DFT results

When a surface As atom (bonded to H, 2 Ga and In; 0.6 Å below the adsorbate-free surface's top heavy atom) beside reacted HCl (split into Cl (on In) and H (on As)) on bare In0.5Ga0.5As(110) (coverage 0.69 per nm²) is calculated with r2SCAN+rVV10 (remark: the alloy is an ordered stand-in; other products may be lower), the d_As-H is 1.50 Å, the length of the shortest arsenic–gallium bond is 2.47 Å, the d_max(As–Ga) is 2.51 Å and the d_As-In is 2.64 Å.